DFT results

With HSE06, we obtain for a (101̄0)-oriented surface of La₂Cu₃Ga₆ [P6̄2m] (film 13.1 angstroms in thickness) an electronic density of states near the Fermi level (within about 0.2 eV) of 0.440 states/eV per atom.
With r²SCAN, we obtain for a (0 1 0)-oriented surface of IrPdSi₂ [Pmc2₁] (film 12.1 angstroms in thickness) (remark: doubtful) an electron work function of 4.31 eV.
Calculations on RuIr₃ [P6₃/mmc] with TM yield an electronic density of states near the Fermi level (within about 0.4 eV) of 1.097 states/eV per atom.
Calculations on Be substituting for C in C [Fd-3m] (1 in 54) with HSE06 yield a theoretical maximum gap around the Fermi energy of 3.598 eV, a theoretical gap between the highest occupied and lowest unoccupied levels of 0.000 eV and a maximum atom-resolved spin moment of 0.315 Bohr magnetons. When undoped C (diamond, Fd-3m) is measured, the band gap is 5.47 eV (300 K).